Simulation summary

Formula	Symmetry	Method	Mixing energy relative to La4N2O3 and Sc4N2O3 in the C2/m structure [meV atom⁻¹]
LaSc3N2O3	Cm	r2SCAN	79.83